crystal & symmetry & system & method & remark & result \\
\hline
Hf3SSe3Te2 & P3m1 & - & N12-SX & - & mean density of states in a window of roughly ±0.2 eV centred on EF 0.099 states/eV per atom \\
PbGe3C & #44 & - & DFT (r2SCAN) & - & mean density of states in a window of roughly ±0.2 eV centred on EF 0.205 states/eV per atom \\
Ba2AgAl & R3m & - & DFT (r2SCAN) & - & mean density of states in a window of roughly ±0.2 eV centred on EF 0.764 states/eV per atom; average vF 2.739 10⁵ m/s; modulus of rigidity (Hill average) 5.42 GPa; aggregate Young's modulus Y (VRH) 14.28 GPa; C11 33.57 GPa; C12 12.05 GPa \\
TaWNbC3 & #156 & - & hybrid DFT (HSE06) & - & mean density of states in a window of roughly ±0.2 eV centred on EF 0.309 states/eV per atom \\
Ti8Ir & #139 & at 8 GPa & DFT (r2SCAN) & - & mean density of states in a window of roughly ±0.2 eV centred on EF 1.574 states/eV per atom \\
Pt2Ni3Al5 & P2/m & +2.4% uniaxial strain along [001], other dimensions held & DFT (r2SCAN) & - & mean density of states in a window of roughly ±0.2 eV centred on EF 0.343 states/eV per atom; energy relative to the unstrained structure 6.202 meV per atom; uniaxial stress σ (positive in tension) 6.252 GPa \\
Au3In2 & #70 & - & DFT (PBEsol) & doubtful: it relaxed to a cell whose proportions differ from the given one's by over 8% & mean density of states in a window of roughly ±0.2 eV centred on EF 0.292 states/eV per atom; relative energy vs. the P-3m1 polymorph 74.67 meV per atom \\
Nb2SiC & #194 & - & r²SCAN+SOC & - & mean density of states in a window of roughly ±0.2 eV centred on EF 0.323 states/eV per atom \\
MnCoP & P-62m & on the lattice of MnRhP & hybrid DFT (HSE06) & - & mean density of states in a window of roughly ±0.2 eV centred on EF 0.226 states/eV per atom; electron spin polarization in an energy window around EF 97.82 %; maximum site-projected spin moment 4.186 Bohr magnetons \\
ordered Sr2.5Ca0.5Mg2 & #123 & - & OFR2 & - & mean density of states in a window of roughly ±0.2 eV centred on EF 1.032 states/eV per atom \\
MnCuZn6 & #225 & - & DFT (PBEsol) & not the ground state & mean density of states in a window of roughly ±0.2 eV centred on EF 0.411 states/eV per atom; electron spin polarization in an energy window around EF 0.49 %; maximum site-projected spin moment 2.278 Bohr magnetons \\
cupric oxide (CuO) & #64 & +0.5% uniaxial strain along [100] & DFT (r2SCAN) & - & mean density of states in a window of roughly ±0.2 eV centred on EF 0.605 states/eV per atom; energy relative to the unstrained structure 0.246 meV per atom; uniaxial stress σ (positive in tension) 1.255 GPa \\